Simulation summary

Calculations on a surface Si atom (bonded to 3 Si, and to Br of the adsorbate; 0.3 Å below the adsorbate-free surface's top heavy atom; one of 2 alike) beside reacted Br2 (split into 2 × Br (on Si)) on clean (100) surface of silicon with p(2×2) ordering of buckled dimers (adsorbed at a surface density of 0.85 × 10¹⁴ per cm²) with r2SCAN+rVV10 (remark: other products may be lower) yield a shortest Si–Si bond length of 2.36 Å, a d_max(Si–Si) of 2.42 Å and a distance from surface Si to the bonded Br atom of the adsorbate of 2.24 Å.